| crystal | space group | functional | result |
|---|---|---|---|
| Fr2GeF6 | P-3m1 | r2SCAN | in-plane electron effective mass m*ab 0.47 m0; electron mass parallel to the c-axis 0.44 m0 |
| Li2NdReN4 | Pmn2_1 | r2SCAN | electron m* (∥ a) 1.0 m0; electron effective mass along b 1.3 m0; electron mass parallel to the c-axis 2.9 m0 |
| K2CoF5 | Pmmm | r2SCAN+U | electron m* (∥ a) 29 m0 |
| YbCo4O8 | C2/m | r2SCAN+U | electron effective mass along an axis tilted 21 degrees from [101] 24 m0 |
| YAuS2 | P6_3/mmc | r2SCAN+rVV10 | in-plane electron effective mass m*ab 0.86 m0; electron mass parallel to the c-axis 0.35 m0 |
| Au2GaAlSe4 | I-4 | r2SCAN+rVV10 | in-plane electron effective mass m*ab 0.069 m0; electron mass parallel to the c-axis 0.039 m0 |
| K2V3O8 | P4bm | r2SCAN+U | in-plane electron effective mass m*ab 8.3 m0; electron mass parallel to the c-axis 25 m0 |
| C18H16N2 | P-1 | r2SCAN+rVV10 | electron effective mass along an axis tilted 21 degrees from [10−1] 1.5 m0; electron effective mass along an axis tilted 30 degrees from [101] 3.2 m0; electron effective mass me* (13° off the b-axis) 9.3 m0 |